Simulation summary

At the PBEsol level, Mn3Fe3Ga2 in Amm2 (+3% biaxial strain in the (010) plane) shows a volume per atom of 12 Å^3/atom.
According to GFN1-xTB (tight binding), TaTi3S8 in P-3m1 (remark: doubtful: it relaxed to a cell whose proportions differ from the given one's by over 8%) has a D(E) averaged from about 0.4 eV below to about 0.4 eV above EF of 0.643 states/eV per atom, a VRH shear modulus G of 19.76 GPa, an aggregate Young's modulus Y (VRH) of 52.46 GPa, an elastic stiffness coefficient c11 of 115.9 GPa, an elastic stiffness coefficient c12 of 28.77 GPa and an elastic stiffness coefficient c13 of 22.50 GPa.